Simulation summary

Task: estimate the r2SCAN-D4//ωB97X-D3(BJ) result for the gas-phase dissociative ionization e⁻ + Hf(OMe)4(py) → Hf(OMe)3(py)⁺ + OCH3 + 2 e⁻ (py: pyridine) (remark: not checked against measurements).
Answer: thermochemical threshold at 0 K 8.68 eV

Q: What does r2SCAN-D4//ωB97X-D3(BJ) give for the gas-phase dissociative ionization e⁻ + Te(NH2)(NHtBu) → Te(NH2) + NHtBu⁺ (rearranged) + 2 e⁻ (remark: not checked against measurements)?
A: The thermochemical threshold at 0 K is 6.97 eV.